| Compound | Space group | Case | Functional | Remark | Result |
|---|---|---|---|---|---|
| manganese telluride (MnTe2) | P-3m1, trigonal | on the lattice of VTe2 | DFT-LDA | - | lowest ω_opt(Γ) (< 0 if imaginary) 103.9 cm^-1 |
| ordered HgS0.25Se0.5Te0.25 | P2/m, monoclinic | - | DFT (PBEsol) | - | calculated band gap 0.0 eV |
| Mn-Ni-Ga compound MnNi2Ga | P4/mmm, tetragonal | - | r2SCAN meta-GGA | without LO-TO splitting | highest phonon wavenumber at q = 0 (without LO–TO splitting) 280 cm^-1 |
| magnesium yttrium oxide (MgY2O4) | Cmce, orthorhombic | - | HLE17 | - | electron band mass 1.28 m0 |
| NaRb2N | C2 | - | DFT (PBEsol) | - | mass density 2.954 g/cm³; avg. NN distance rNN 2.728 Å; lattice constant a 9.180 Å; lattice constant b 5.419 Å; c lattice constant 4.699 Å; interaxial angle β in the conventional cell 91.05 ° |
| Cd2P2O7 | C2/m, monoclinic | - | HSE06 hybrid DFT | - | formation enthalpy -2.0 eV atom⁻¹ |
| V-Rh-Pt-Zn compound VRhPtZn | I-4m2, tetragonal | - | r2SCAN meta-GGA | - | density of states N(E) averaged over approximately EF ± 0.4 eV 0.590 states/eV per atom; electron spin polarization in an energy window around EF 36.88 %; highest Γ-point phonon frequency of the simulation cell 266.3 cm^-1; highest spin moment of any atom 0.962 Bohr magnetons |
| Be3ZnSe3Te | Pm | - | DFT (PBEsol) | - | lowest ω_opt(Γ) (< 0 if imaginary) 53.54 cm^-1; average ε∞ 6.925; mean long-wavelength refractive index 2.631 |
| ordered Ga0.5Al0.5N | R3m, rhombohedral | at 6 GPa | HSE06 hybrid DFT | - | calculated band gap 4.3 eV |
| silver calcium oxide (Ag2CaO4) | I41/a, tetragonal | - | r2SCAN meta-GGA | - | lowest ω_opt(Γ) (< 0 if imaginary) 131.2 cm^-1; lattice thermal conductivity (κxx + κyy + κzz)/3 at 300 K 11.57 W m-1 K-1; lattice thermal conductivity perpendicular to the c axis at 300 K 11.16 W m-1 K-1; lattice thermal conductivity in the c direction at 300 K 12.40 W m-1 K-1; isotopically pure lattice thermal conductivity κ_pure at 300 K, averaged over x, y and z 11.67 W m-1 K-1 |
| PBiO5 | C2/c, monoclinic | - | PET-OMat-S (machine-learned potential) | - | atomic volume 15 Å³ per atom |
| Ru-Au compound RuAu5 | Cmmm, orthorhombic | - | DFT-LDA | - | density of states N(E) averaged over approximately EF ± 0.2 eV 1.002 states/eV per atom; highest spin moment of any atom 0.001 Bohr magnetons; electron spin polarization in an energy window around EF -28.50 % |
| Ni-Cu compound NiCu3 | Pmmm, orthorhombic | - | r2SCAN meta-GGA | - | transverse sound velocity vt of the polycrystalline aggregate 2.598 km/s; θD from elastic constants 388.9 K |
| Ca-Sc-Rh compound CaScRh2 | P4/mmm, tetragonal | on the lattice of CaYRh2 | r2SCAN+SOC | - | calculated band gap 0.0 eV |
| InGa4AsSb4 | R3m | - | BEEF-vdW | - | density of states N(E) averaged over approximately EF ± 0.2 eV 0.056 states/eV per atom |
| HfNiBi | F-43m | +1.5% biaxial strain in the (110) plane | HSE06 hybrid DFT | - | density of states N(E) averaged over approximately EF ± 0.2 eV 0.444 states/eV per atom; mean carrier speed at the Fermi energy 6.365 10⁵ m/s; strain energy 4.191 meV atom⁻¹; mean in-plane stress σ∥ (positive = tensile) 2.364 GPa |
| TiHfNiAu | P4mm | on the lattice of TiTaNiAu | r2SCAN-L | - | density of states N(E) averaged over approximately EF ± 0.2 eV 0.609 states/eV per atom; mean carrier speed at the Fermi energy 3.474 10⁵ m/s |
| NbRhGe | F-43m | - | SevenNet-l3i5+D3(BJ) (machine-learned potential) | - | formation enthalpy -0.5 eV atom⁻¹ |
| magnesium silver tin telluride (MgAg2SnTe4) | I-4, tetragonal | +2.4% uniaxial strain along [100] | DFT (PBEsol) | - | strain energy 1.311 meV atom⁻¹; uniaxial stress (+ tensile, − compressive) 0.551 GPa |
| calcium iridium cadmium carbide (Ca2IrCdC) | P4/mmm, tetragonal | on the lattice of Ca2IrAgC | HSE06 hybrid DFT | - | density of states N(E) averaged over approximately EF ± 0.2 eV 0.314 states/eV per atom |
| LaZnGa2 | R-3m | - | r2SCAN meta-GGA | - | lowest ω_opt(Γ) (< 0 if imaginary) 79.35 cm^-1 |
| ordered Mg0.5Zn0.5BeS2 | P-42m, tetragonal | -1% biaxial strain in the (001) plane | HSE06 hybrid DFT | - | lattice constant a 5.089 Å; c lattice constant 5.375 Å; mass density 2.815 g/cm³; avg. NN distance rNN 2.195 Å; smallest first-neighbour distance of zinc 2.338 Å; longest Zn bond length in the first coordination shell 2.338 Å |
| ordered Ga0.2Al0.8As0.6Sb0.4 | R3m, rhombohedral | - | r2SCAN+SOC | doubtful: it includes the strain energy of another functional's geometry | formation enthalpy -0.4 eV atom⁻¹ |
| AsS2 | C2/m, monoclinic | - | rVV10 | without LO-TO splitting | highest phonon wavenumber at q = 0 (without LO–TO splitting) 448 cm^-1 |